heavily doped GaP (F-43m) with 1.56% substitution of Ga by Ge ([Ge] = 3.9×10²⁰ cm⁻³), periodic neutral impurities, r2SCAN lattice of the undoped host, spin-orbit coupling neglected by LAK on r2SCAN geometries (remark: not checked against measurements; its carriers are neither clearly free nor bound) -> total moment μ_tot per dopant 0.17 μB, Ge magnetic moment 0.04 μB, local magnetic moment on the neighbors of Ge 0.05 μB
oxygen-doped GaAlAs2 (P-4m2) with [O_As] = 1.4×10²¹ cm⁻³ (6.25% of that sublattice), ordered alloy, periodic array of neutral dopants, at the undoped r2SCAN lattice, site symmetry mm2, no spin-orbit coupling by r2SCAN (remark: not checked against measurements; another form is close in energy, and other methods may prefer it) -> total moment μ_tot per dopant 0.98 μB, O magnetic moment 0.05 μB, local magnetic moment on the neighbors of O 0.25 μB
AlN (hexagonal, P63mc) with 2.78% Pb occupancy on the Al site (1.3×10²¹ cm⁻³), periodic neutral impurities, r2SCAN lattice of the undoped host, spin-orbit coupling neglected by HSE06 on r2SCAN geometries (remark: not checked against measurements) -> total moment μ_tot per dopant 1 μB, Pb magnetic moment 0.24 μB, local magnetic moment on the neighbors of Pb 0.57 μB
tin-doped InAlP2 (P-4m2) containing 6.8×10²⁰ cm⁻³ of substitutional Sn_In (6.25% of that sublattice), neutral dopants arranged periodically in an ordered alloy, fixed undoped r2SCAN cell, without spin-orbit interaction by r2SCAN (remark: not checked against measurements; its carriers are neither clearly free nor bound) -> total moment μ_tot per dopant 0.44 μB, Sn magnetic moment 0.06 μB, local magnetic moment on the neighbors of Sn 0.12 μB
4H-SiC (space group P6₃mc) with 1.56% of the Si atoms replaced by Be (7.6×10²⁰ cm⁻³), dopants: neutral and periodic, site: hexagonal, neighbors: 4 C, lattice: undoped r2SCAN, site symmetry: 3m, SOC: off by TASK on r2SCAN geometries (remark: not checked against measurements; another form is close in energy, and other methods may prefer it; its carriers are neither clearly free nor bound) -> total moment μ_tot per dopant 1.05 μB, Be magnetic moment 0.04 μB, local magnetic moment on the neighbors of Be 0.37 μB
O-doped AlP (F-43m, 6.25% of P sites substituted, 1.5×10²¹ cm⁻³), ordered neutral dopants, r2SCAN lattice parameters of the pristine host, site symmetry 3m, spin-orbit coupling neglected by HSE06 on r2SCAN geometries (remark: not checked against measurements) -> total moment μ_tot per dopant 1 μB, O magnetic moment 0.05 μB, local magnetic moment on the neighbors of O 0.16 μB
hexagonal 2H-MoTe2 (P63/mmc) with Mo sites 2% occupied by Re (2.6×10²⁰ dopants/cm³), bulk van der Waals crystal, ordered neutral dopants, lattice fixed at undoped-host r2SCAN+rVV10 values, mm2 (C2v) site, without spin-orbit coupling by LAK on r2SCAN+rVV10 geometries (remark: not checked against measurements; another form is close in energy, and other methods may prefer it) -> total moment μ_tot per dopant 1 μB, Re magnetic moment 0.71 μB, local magnetic moment on the neighbors of Re -0.05 μB
ZnO (hexagonal, P63mc) with 2.78% Ce occupancy on the Zn site (1.2×10²¹ cm⁻³), neutral dopant superlattice, lattice fixed at the undoped r2SCAN value, Cs site, without SOC by r2SCAN (remark: not checked against measurements; another form is close in energy, and other methods may prefer it) -> total moment μ_tot per dopant 0.93 μB, Ce magnetic moment 0.81 μB, local magnetic moment on the neighbors of Ce -0.03 μB
heavily doped InP (F-43m) with 3.12% substitution of P by Sn ([Sn] = 6.1×10²⁰ cm⁻³), neutral dopant repeated periodically, cell clamped at the dopant-free r2SCAN+rVV10 lattice, SO coupling ignored by LAK on r2SCAN geometries (remark: not checked against measurements; its carriers are neither clearly free nor bound) -> total moment μ_tot per dopant 0.94 μB, Sn magnetic moment 0.18 μB, local magnetic moment on the neighbors of Sn 0.10 μB
heavily In-doped diamond (Fd-3m, doping concentration 5.5 × 10²¹ cm⁻³, 3.12% of C lattice sites), ordered neutral dopants, r2SCAN lattice parameters of the pristine host, site symmetry -43m by r2SCAN (remark: not checked against measurements; the moment in the relaxation may come from a coarse k-mesh) -> total moment μ_tot per dopant 0.82 μB
InAlP2 (P-4m2) with 6.25% of the P sites occupied by Ge (1.4×10²¹ cm⁻³), neutral dopants arranged periodically in an ordered alloy, fixed undoped r2SCAN cell, without spin-orbit interaction by HSE06 on r2SCAN geometries (remark: not checked against measurements; unreliable, as the coarse k-mesh may polarize the carriers falsely; its carriers are neither clearly free nor bound) -> total moment μ_tot per dopant 1 μB, Ge magnetic moment 0.20 μB, local magnetic moment on the neighbors of Ge 0.13 μB
3.0×10²¹ cm⁻³ Zn-doped SiC (polytype 4H, P63mc, Si-site dopant fraction 6.25%), dopants: neutral and periodic, site: hexagonal, neighbors: 4 C, lattice: undoped r2SCAN, site symmetry: 3m, SOC: off by TASK on r2SCAN geometries (remark: not checked against measurements; another form is close in energy, and other methods may prefer it; its carriers are neither clearly free nor bound) -> total moment μ_tot per dopant 0.40 μB, Zn magnetic moment 0.05 μB, local magnetic moment on the neighbors of Zn 0.20 μB
Zn2SnO4 (P4122) doped with W on 3.12% of the Zn sites (7.7×10²⁰ cm⁻³), neutral impurity under periodic boundary conditions, site surrounded by 6 O, site-symmetry group 2, cell held at the undoped r2SCAN lattice, without spin-orbit coupling by LAK on r2SCAN geometries (remark: not checked against measurements) -> total moment μ_tot per dopant 3.02 μB, W magnetic moment 2.32 μB, local magnetic moment on the neighbors of W 0.13 μB
4H-SiC (space group P6₃mc) with 1.56% of the Si atoms replaced by Tl (7.6×10²⁰ cm⁻³), dopants: neutral and periodic, site: hexagonal, neighbors: 4 C, lattice: undoped r2SCAN, site symmetry: 3m, SOC: off by r2SCAN (remark: not checked against measurements; another form is close in energy, and other methods may prefer it; its carriers are neither clearly free nor bound) -> total moment μ_tot per dopant 0.90 μB, Tl magnetic moment 0.06 μB, local magnetic moment on the neighbors of Tl 0.24 μB
c-SrTiO3:Mo (Pm-3m) with Mo_Ti on 6.25% of Ti sites, 1.0×10²¹ cm⁻³, periodic array of neutral dopants, at the undoped r2SCAN lattice, site symmetry m-3m, no spin-orbit coupling by TASK on r2SCAN geometries (remark: not checked against measurements; another form is close in energy, and other methods may prefer it; its carriers are neither clearly free nor bound) -> total moment μ_tot per dopant 2 μB, Mo magnetic moment 1.30 μB, local magnetic moment on the neighbors of Mo -0.09 μB